DFT (r2SCAN) run on MgPd5Bi [P4/mmm] finished: real part of the relative permittivity at 633 nm = -7.9, imaginary permittivity ε″ at 633 nm = 23